Calculated properties

interstitial Re in amorphous Zr₄₁Si₁₁N₄₈, relaxed from the largest voids, mean over sites | RPBE on r2SCAN geometries (remark: the same calculation in r2SCAN missed its lab check; a learned potential made the glass; some hops don't start from their lowest state; single hops understate the barrier to diffusion) | lowest single-hop migration barrier: 1.26 eV | solution energy at the saddle point of the lowest-barrier hop, relative to bulk Re: 3.07 eV
P63mc GaN containing 2.7×10²¹ cm⁻³ of Sn_N substitutional defects (6.25% of N sites), periodic array of neutral dopants, at the undoped r2SCAN lattice, no spin-orbit coupling | HSE06 on r2SCAN geometries (remark: not checked against measurements) | calculated mean energy of the third-lowest minority-spin impurity band in the gap (above the valence band edge): 3.16 eV | calculated bottom of the third-lowest minority-spin impurity band in the gap (above the valence band edge): 2.16 eV | calculated top of the third-lowest minority-spin impurity band in the gap (above the valence band edge): 3.92 eV | filling of the third-lowest minority-spin impurity band in the gap: 22 % | share on Sn of the third-lowest minority-spin impurity band in the gap: 37 % | share on Sn's neighbors of the third-lowest minority-spin impurity band in the gap: 28 %
interstitial H in amorphous In-Si oxide (In:Si = 5:1), mean over samples | DFT-HSE06 (remark: a learned potential made the glass; the activation energy is too high, to judge by measurements on In-Ga-Zn oxides) | percolation threshold energy for long-range hopping above the most stable site, charge state +1: 1.38 eV
amorphous oxide with a metal composition of In:Ga:Zn = 1:4:1, O atom (bonded to 2 Ga and 1 Zn; 3.11 Å from the defect) at interstitial H (charge -1; as a hydroxyl; nearest metals Ga at 2.4 Å, Ga at 2.7 Å, In at 2.8 Å, In at 3.0 Å and Ga at 3.1 Å) | DFT-r2SCAN (remark: such values missed their lab check; a learned potential made the glass; metals trap two of the electrons, and in HSE06 such forms are almost never as stable as charge +1) | electric quadrupole coupling constant C_Q of the O-17 nucleus: 4.91 MHz | ηQ: 0.49
Ru(0001) (clean), band of the symmetric C-H stretch of CH3 bonded to C (2 modes per cell) at the reacting site after the step ZnEt* → Zn* + Et* (earlier: ZnEt2 dissociates at its bond to Et), 1.0 nm² cell | r2SCAN+rVV10 (remark: not checked against measurements; the product may have lower forms) | infrared intensity I⊥ (per cell, field perpendicular to the surface plane): 38 km/mol
wurtzite GaN, In-Li pair (InGa–LiGa), charge 0, spin 1, about C1 symmetry, nucleus: Ga with 4 N at 1.92 to 1.94 Å, 1.94 Å from the atom with the most spin | DD-PBE0 on HSE06 geometries | ⁶⁹Ga quadrupolar coupling constant CQ: 12.8 MHz | Voronoi spin population of the atom: -0.005 electrons
gas-phase dissociation Ge(NMe2)2 → Ge(NMe2) + NMe2 | CCSD(T)//ωB97X-D3(BJ) (remark: not checked against measurements) | bond dissociation energy at 0 K: 2.97 eV
the reaction AlH(CH3)2* + RuF5* → AlH(CH3)2F* + RuF4* on Al/Ru-terminated RuAl(110) | optB88-vdW//rev-vdW-DF2 (remark: this method puts whole depositions too far uphill) | ΔEr (each adsorbed species calculated separately): -1.08 eV
monoclinic HfO₂, Nb on the Hf site (NbHf), charge 0, spin 1/2, about C1 symmetry, nucleus: Nb with 7 O at 2.00 to 2.26 Å, part of the defect and with the most spin | r2SCAN on HSE06 geometries (remark: transition-metal guests' couplings missed their lab check; much of the isotropic part may be the PAW potential's error; the PAW potential put a test molecule's isotropic part far off; the orbital term is left out, and may be large; in a test radical the isotropic part was over 25% off the all-electron value) | isotropic hyperfine parameter a(⁹³Nb): -268 MHz
amorphous oxide with a metal composition of In:Ga:Zn = 1:3:2, H atom (neighbours Ga at 1.77 Å (which has 4 O), In at 1.91 Å (4 O); nearest O at 2.54 and 2.71 Å) at interstitial H (charge -1; as H on metal; nearest metals Ga at 1.8 Å, In at 1.9 Å, Ga at 3.1 Å, Ga at 3.3 Å and Ga at 3.3 Å) | DFT-r2SCAN (remark: such values missed their lab check, which had only other elements; a learned potential made the glass; usually not the lowest form at this charge; includes a lasting rearrangement of the glass) | ²H NMR quadrupolar coupling parameter C_Q: 0.072 MHz | ηQ: 0.07
β-Si3N4(0001) with 6.0 NH2 and 6.0 NH per nm², etch step (*N)2(*NH)SiCl + HF(g) + H2O(g) → (*N)2SiClF···*NH2 + H2O(g) (HF adding across the Si-N back bond (to *NH), with H2O as the proton's relay), 1.50 nm² cell | HSE06-D3(BJ)//r2SCAN+rVV10 with a CCSD(T) cluster correction (remark: not checked against measurements) | E(slab with both reactants co-adsorbed) − E(slab) − ΣE(isolated molecules): -1.31 eV | final-state energy relative to the separated reactants (products still adsorbed): 0.25 eV
6-layer stack of WS₂ in AbA BcB CaC AbA BcB AbA stacking, sites lettered from the bottom, anions in capitals | DFT (LDA) (remark: not checked against measurements) | interlayer distance between the facing atomic planes of layers 1 and 2 from the bottom: 2.934 angstrom | interlayer distance between the facing atomic planes of layers 2 and 3 from the bottom: 2.940 angstrom | interlayer distance between the facing atomic planes of layers 3 and 4 from the bottom: 2.942 angstrom | interlayer distance between the facing atomic planes of layers 4 and 5 from the bottom: 2.940 angstrom | interlayer distance between the facing atomic planes of layers 5 and 6 from the bottom: 2.934 angstrom
abstraction reaction SiH₃N(CH₃)₂ + CF₃ → SiH₃N(CH₂)(CH₃) + CHF₃ in the gas phase | PBE0-D3(BJ)//ωB97X-D3(BJ) | ΔH_rxn at 298 K: -56.2 kJ/mol
N_O + H near the interface of amorphous Al₂O₃ on amorphous InGaZn₄O₇, 0.3 Å into the amorphous Al2O3 from interface 1 | HISS (remark: one site in one model; includes a wider rearrangement of the stack; an unsure charge correction; the same calculation in HSE06 missed its lab check) | +6/+3 trap level above the valence band edge of amorphous InGaZn₄O₇: 1.25 eV
Ta (space group Im-3m, No. 229), diffusion of interstitial B, at the highest saddle for diffusion in three dimensions, B next to 4 Ta | DFT-r2SCAN (remark: rough, from a coarse k-mesh) | defect relaxation volume: 10.5 Å^3
(100) germanium with a 2×1 dimer reconstruction and every dimer atom singly I-terminated, etch step (*Ge)2(*GeI)GeI + H2O(g) → (*Ge)2(*GeI)Ge(OH) + HI(g) (H2O replacing I), 1.28 nm² cell | HSE06-D3(BJ)//r2SCAN+rVV10 with a ωB97M-V cluster correction (remark: r2SCAN+rVV10 missed its lab check on barriers) | reaction barrier measured from the adsorbed initial state: 1.27 eV | transition-state energy relative to the separated reactants: 0.96 eV | ΔE‡_rev (adsorbed products → TS): 0.50 eV | ΔE_overall (maximum of later-state minus earlier-state energy, incl. desorption): 1.27 eV
α-Al2O3 (space group R-3c), Ca on Al's site next to F on O's site, charge -1, spin 1/2, about C1 symmetry, nucleus: Al with 5 O at 1.83 to 2.03 Å, with the most spin | DD-PBE0 on HSE06 geometries (remark: this charge is never the stable one) | ²⁷Al quadrupolar coupling constant: -9.27 MHz | Voronoi spin population of the atom: 0.327 electrons
ZnInGaO₄ (space group R3m, No. 160), Ce on the Zn site (CeZn), ordered model, charge +2 | DFT-r2SCAN | Ce off-centering distance d_off: 0.05 angstrom
gaseous ZnMe(hfac), name: (hexafluoroacetylacetonato)(methyl)zinc | G0W0@ωB97X-D3(BJ)//ωB97X-D3(BJ) (remark: not checked against measurements) | binding energy of occupied level 8 counted down from the HOMO, degenerate levels counted once: 15.4 eV | binding energy of occupied level 9 counted down from the HOMO, degenerate levels counted once: 15.7 eV | binding energy of occupied level 10 counted down from the HOMO, degenerate levels counted once: 16.2 eV | binding energy of occupied level 11 counted down from the HOMO, degenerate levels counted once: 16.2 eV | binding energy of occupied level 12 counted down from the HOMO, degenerate levels counted once: 16.6 eV | binding energy of occupied level 13 counted down from the HOMO, degenerate levels counted once: 17.0 eV
single zinc adatom at a close-packed step of Nb(110) | transition-state theory on PBEsol (remark: the same calculation in r2SCAN+rVV10 missed its lab check on barriers) | per-path rate constant for adatom hopping on the terrace at 25 °C: 4.2e+09 s⁻¹ | per-path rate constant for adatom hopping on the terrace at 100 °C: 1.4e+10 s⁻¹ | per-path rate constant for adatom hopping on the terrace at 250 °C: 5.2e+10 s⁻¹
reaction Ni(dmap)2(g) + 1/2 [Al(N(CH3)2)3]2(g) → Ni(s) + Al(N(CH3)2)2(dmap)(g) + Hdmap(g) + CH3NCH2(g), Hdmap: 1-dimethylamino-2-propanol, dmap: 1-dimethylamino-2-propoxide | ωB97M(2) with measured sublimation enthalpies (remark: the same calculation in ωB97M-V missed its lab check) | ΔH(298 K) of reaction: 0.83 eV
H-abstraction step Mo((CH₃)₃CN)2(N(CH₃)₂)2* → Mo(CH₃C(CH₂)(CH₃)N)((CH₃)₃CN)(N(CH₃)₂)2* + H* on Mo(110) with a CO precoverage of 9.1 per nm², 1.75 nm² cell | harmonic transition-state theory on r2SCAN+rVV10//rev-vdW-DF2 (remark: the same calculation in rev-vdW-DF2 missed its lab check on clean surfaces' barriers; the barrier may be far too high, as the path may not begin at the reactant's lowest pose; may be too fast, as any rise to the separated fragments isn't counted) | log₁₀ of the forward rate constant kf (s⁻¹) at 200 °C: -0.7 | log₁₀ of the forward rate constant kf (s⁻¹) at 300 °C: 2.0 | log₁₀ of the forward rate constant kf (s⁻¹) at 400 °C: 3.9 | log10 of the reactive sticking probability at 300 °C, assuming no blocking by the layer: -7.7
reaction of BH₂Br with H₂ to form BH₃ and HBr in the gas phase | transition-state theory with Eckart tunneling on r2SCAN-D4//ωB97X-D3(BJ) (remark: the same calculation in ωB97M-V missed its lab check on rates) | common logarithm of the high-pressure limiting rate coefficient in cm³ molecule⁻¹ s⁻¹ at 100 °C: -22.9 | common logarithm of the high-pressure limiting rate coefficient in cm³ molecule⁻¹ s⁻¹ at 200 °C: -20.5 | common logarithm of the high-pressure limiting rate coefficient in cm³ molecule⁻¹ s⁻¹ at 300 °C: -18.9 | common logarithm of the high-pressure limiting rate coefficient in cm³ molecule⁻¹ s⁻¹ at 400 °C: -17.9
bixbyite In₂O₃, Se on the O site (SeO), net spin 1 μB at charge +5 and 0 μB at charge +4 | DFT-r2SCAN (remark: it has rearranged away from the named sites; one charge is never the lowest (negative U); an unsure charge correction; one charge would lose its carrier to a band; the host also self-traps holes; such energies were too low in their lab check) | Franck-Condon photoionization energy for hole release from charge +5: 0.34 eV